NbIr4Al5 (P4/mmm), (110) surface, 4.2 Å film by hybrid DFT (HSE06) -> mean density of states in a window of roughly ±0.2 eV centred on EF 0.321 states/eV per atom
Ge₈SSe₆Te (Pm, no. 6), germanium-site gallium (Ga_Ge) (site 1 of 8), substitution level 1/16 by r2SCAN+rVV10 -> lattice parameter a 8.841 Å, b 3.841 Å, c-axis lattice parameter 11.18 Å, ⟨dNN⟩ (dopant site, 3-fold coordination) 2.654 Å, ΔV_atom/V_atom -0.832 %
NiO2 (R-3m), sheet, 4 layers by HSE12 -> computed band gap 3.17 eV
Bi₂Cu₂O₂SSe (P4mm, no. 99) by rVV10 -> bulk modulus B0 77 GPa
ThBaP₂O₈ (C2/c, no. 15), neutral phosphorus vacancy (V_P), supercell of 48 atoms by hybrid DFT (HSE06) -> computed largest spacing between adjacent energy levels near the Fermi level 3.373 eV, computed HOMO-LUMO gap 2.489 eV, net spin magnetisation per cell 1 μB, maximum local spin moment 0.340 μB
Ga₂CuInO₄ (C2/m, no. 12) by DFT (LDA) -> mean density of states in a window of roughly ±0.4 eV centred on EF 0.113 states/eV per atom
Ti₂CSi MAX phase, silicon-site gallium (Ga_Si), 5.56% Ga substitution by DFT-PBEsol -> mean density of states in a window of roughly ±0.4 eV centred on EF 0.363 states/eV per atom
AgPt₂Y₅ (Fmmm, no. 69) by DFT (r2SCAN) -> mean density of states in a window of roughly ±0.4 eV centred on EF 0.963 states/eV per atom
In₂SrGe₂O₈ (P3̄, no. 147) by DFT (r2SCAN) -> elastic constant C44 17.56 GPa, Voigt-Reuss-Hill Poisson ratio ν_VRH 0.380, isotropic aggregate VP 4.925 km/s, vt (polycrystal) 2.164 km/s, Debye temperature ΘD from the average sound velocity 283.2 K
Ni₂Mn₃ (P4/mmm, no. 123), (110) surface, 7.8 Å thin film by DFT (r2SCAN) -> mean nearest-neighbour (NN) spacing 2.483 Å, separation of the film's two opposite outermost atomic planes 6.312 Å, minimum nearest-neighbour distance 2.394 Å
ZnHg₂S₂Se (Cm, no. 8) by MS1 -> computed HOMO-LUMO gap 0.110 eV
MgAgAs-type NiErSb by HSE12 -> maximum local spin moment 3.025 μB